Calculated properties

With r2SCAN, we obtain for Na3Os2Sb5 (space group Pc) (no spin) a mass density of 6.29 g/cc, a cohesive energy (E_coh) of 3.20 eV atom⁻¹ and a D(E_F) of 0.431 per eV per atom.
With r2SCAN+U, we obtain for Cu5FeRh6O13 (space group P-6m2) a mass density of 6.84 g/cc and an energy above the convex hull of competing phases of 18 meV per atom.
With r2SCAN, we obtain for ScAlNb2N4 (space group P-3m1) a mass density of 6.43 g/cc, an energy above the convex hull of competing phases of 65 meV per atom and a cohesive energy (E_coh) of 6.57 eV atom⁻¹.
With r2SCAN+rVV10, we obtain for YPtTiTe5 (space group C2/m) a mass density of 7.17 g/cc, an energy above the convex hull of competing phases of 81 meV per atom, a cohesive energy (E_coh) of 4.38 eV atom⁻¹ and a D(E_F) of 0.10 per eV per atom.
Calculations on CrHfO5 (space group P-1) with r2SCAN+rVV10 yield a mass density of 5.61 g/cc, an energy above the convex hull of competing phases of -8 meV per atom and a cohesive energy (E_coh) of 6.16 eV atom⁻¹.
With r2SCAN, we obtain for cubic perovskite sodium metaantimonate a mass density of 5.40 g/cc, an energy above the convex hull of competing phases of 129 meV per atom and a cohesive energy (E_coh) of 4.09 eV atom⁻¹. In the lab, NaSbO3 (brizziite, R-3) shows a density of 4.82 g/cm³ (specific gravity).
With r2SCAN+rVV10, we obtain for La2Sn2O5 (space group P2_1/m) a mass density of 6.26 g/cc, an energy above the convex hull of competing phases of 135 meV per atom and a cohesive energy (E_coh) of 5.96 eV atom⁻¹.
With r2SCAN, we obtain for BaBiSbSe2 (space group Cm) a mass density of 5.66 g/cc, an energy above the convex hull of competing phases of 162 meV per atom and a cohesive energy (E_coh) of 3.34 eV atom⁻¹.
Calculations on YCu5S4 (space group P-3m1) with r2SCAN+rVV10 yield a mass density of 5.30 g/cc, an energy above the convex hull of competing phases of 119 meV per atom, a cohesive energy (E_coh) of 4.40 eV atom⁻¹ and a D(E_F) of 0.22 per eV per atom.
Calculations on LiCr4Se5 (space group I4/m) with r2SCAN+rVV10 yield a mass density of 5.46 g/cc, an energy above the convex hull of competing phases of 31 meV per atom, a cohesive energy (E_coh) of 3.86 eV atom⁻¹ and a D(E_F) of 0.24 per eV per atom.
Calculations on PbY2ZrO6 (space group R3) with r2SCAN yield a mass density of 6.50 g/cc and a cohesive energy (E_coh) of 6.63 eV atom⁻¹.
Calculations on BaSn2AsN (space group Pna2_1) with r2SCAN+rVV10 yield a mass density of 5.63 g/cc, an energy above the convex hull of competing phases of 48 meV per atom and a cohesive energy (E_coh) of 3.93 eV atom⁻¹.
With r2SCAN, we obtain for ZrNbAl (space group P6mm) (treated as non-magnetic) a mass density of 6.23 g/cc, a cohesive energy (E_coh) of 5.60 eV atom⁻¹ and a D(E_F) of 0.561 per eV per atom.
Calculations on Hf2Nb2Fe4Ge3Si4 (space group Cmm2) with r2SCAN yield a mass density of 7.65 g/cc, an energy above the convex hull of competing phases of 175 meV per atom, a cohesive energy (E_coh) of 5.30 eV atom⁻¹ and a D(E_F) of 0.52 per eV per atom.
Calculations on GeSb2Po2Te2 (space group R-3m) with r2SCAN+D4 yield a mass density of 7.27 g/cc.
Calculations on Ca3Ru (space group Pnma) with r2SCAN yield a mass density of 3.20 g/cc, an energy above the convex hull of competing phases of 112 meV per atom, a cohesive energy (E_coh) of 3.02 eV atom⁻¹ and a D(E_F) of 0.58 per eV per atom.